According to PBEsol, with HSE06's band energies, tetragonal AlInCdTe4 (space group I-4, tetragonal) has a weighted electron mobility μ(m*_DOS/m_e)^(3/2) of 62 cm²/(V s) and an electron mobility μ_n parallel to c (tetragonal, trigonal or hexagonal symmetry) of 87 cm²/(V s).

According to PBEsol, with HSE06's band energies, delafossite InAgO2 has a weighted electron mobility μ(m*_DOS/m_e)^(3/2) of 72 cm²/(V s) and a μ_e along c of 470 cm²/(V s).